First-principles data

When rubidium lithium niobium telluride (Rb$_2$LiNbTe$_4$) (space group Fddd, No. 70) is calculated with r2SCAN+rVV10, the average Bader volume of Rb is 31.6 Å3, the average Bader volume of Li is 3.8 Å3, the average Bader volume of Nb is 18.4 Å3 and the average Bader volume of Te is 54.0 Å3. When Ba$_6$AsSe$_2$Br$_3$ (space group C2/m, No. 12) is calculated with r2SCAN+rVV10, the average Bader volume of Ba is 30.0 Å3, the average Bader volume of As is 45.7 Å3, the average Bader volume of Se is 42.2 Å3 and the average Bader volume of Br is 41.0 Å3. When silver tantalum sulfide (AgTa$_2$S$_4$) (space group P-3m1, No. 164) is calculated with r2SCAN+rVV10, the average Bader volume of Ag is 17.5 Å3, the average Bader volume of Ta is 13.0 Å3 and the average Bader volume of S is 20.9 Å3. We ran r2SCAN meta-GGA on intermetallic Ca$_3$Pd$_8$Pt (space group R-3m, No. 166) and found that its average Bader volume of Ca is 13.4 Å3, its average Bader volume of Pd is 19.5 Å3 and its average Bader volume of Pt is 22.9 Å3.